Compound & Space group & Case & Functional & Remark & Calculated band gap [eV] \\
\hline
PdPb4 & Ccce, #68 & - & RPBE & - & 0.0 \\
GeSSe & - & 2D slab, double layer, interlayer rotation 180°, Se–Se eclipsed across the interface & HSE03 & - & 0.5 \\
VMoN2 & P-3m1 & - & PBEsol & - & 0.0 \\
ordered Mg0.25Cd0.25Hg0.5Te & Pc, #7 & 2/2 SL & PBEsol & doubtful: the gap is so narrow that the bands may be crossed or inverted & 0.1 \\
Ga3Sb2As & P-4m2 & - & PBEsol & - & 0.0 \\
molybdenum(IV) telluride & - & 2D slab, parallel bilayer, Te-on-Te stacking & MS2 & - & 1.1 \\
ordered Sn0.5Ge0.5Se0.5Te0.25S0.25 & Pm, #6 & 2/2 SL & HSE06@PBE & - & 0.8 \\
Mn6AgZnCN & P4/mmm, #123 & 2/2 SL & PBEsol & - & 0.0 \\